Simulation summary

Task: estimate the MS2 result for AuAgPt<sub>2</sub>Zr<sub>8</sub> in I4/mmm, #139.
Answer: calculated band gap 0.00 eV

Q: What does DFT (r2SCAN) give for YCoAl5 in P4/mmm (on the lattice of ScCoAl5)?
A: The resistivity at 300 K is 8.5 μΩ cm.

Task: estimate the rVV10 result for GaF in Imma.
Answer: lowest optical phonon at the zone centre (negative if imaginary) 53.80 cm⁻¹

Q: What does r2SCAN+D3(BJ) give for SbAsS<sub>3</sub> in Pmn2<sub>1</sub>, #31?
A: The energy of formation is -0.27 eV per atom.

Q: What does DFT (r2SCAN) give for MoAl in P4/nmm?
A: The elastic Debye temperature is 537.5 K.

Task: estimate the DFT-PBEsol result for WSiC<sub>2</sub> in R3m, #160.
Answer: energy of formation 0.30 eV per atom

Q: What does MACE-MPA-0 (machine-learned potential) give for ordered RbKSe<sub>0.25</sub>S<sub>0.75</sub> in Pm, #6?
A: The volume is 34.1 Å³ per atom.

Q: What does HSEsol give for GaMgIr<sub>2</sub> in Fm-3m, #225?
A: The calculated band gap is 0.00 eV.

Q: What does AM05 give for In3AlAs2P2 in Pmm2?
A: The volume is 25.5 Å³ per atom.

Q: What does HSEsol give for SnCo<sub>2</sub>Rh in P4/mmm, #123?
A: The lowest optical phonon at the zone centre (negative if imaginary) is 131.7 cm⁻¹.

Q: What does DFT (r2SCAN) give for LaZnAs in Cmcm?
A: The density of states within about 0.4 eV of the Fermi level is 0.359 states/eV per atom.

Q: What does rVV10 give for Sn<sub>3</sub>ZrSe<sub>8</sub> in R-3m, #166?
A: The volume is 27.2 Å³ per atom.

Q: What does PET-OMat-S (machine-learned potential) give for V5Fe3 in Cmmm?
A: The volume is 12.1 Å³ per atom.

Task: estimate the DFT (LDA) result for calcium zirconium oxide (CaZrO<sub>3</sub>) in R3c, #161.
Answer: mean electron mass 1.99 electron masses

Q: What does PET-OMAD-S (machine-learned potential) give for ZnLi<sub>2</sub>Si in F-43m, #216?
A: The longitudinal speed of sound in a polycrystal is 5.791 km/s, the transverse speed of sound in a polycrystal is 3.460 km/s and the elastic Debye temperature is 480.9 K.

Task: estimate the hybrid DFT (HSE06) result for Ru<sub>3</sub>Cu<sub>3</sub>NbTa in P4mm, #99 (on the lattice of TaNbCu3Al3).
Answer: calculated band gap 0.00 eV